Calculated properties

crystal, symmetry, functional, result
hexagonal Al3CoMg3Si2, P-62m, r2SCAN meta-GGA, CIE L* 83; CIE a* 0.00; yellowness (b*) -2; chroma in the CIE L*a*b* colour space 2
tetragonal CuPdLaSb2, P4/nmm, r2SCAN meta-GGA, reflectivity (450 nm) 52 %; reflectivity (550 nm) 51 %; reflectivity (633 nm) 54 %; reflectivity (650 nm) 54 %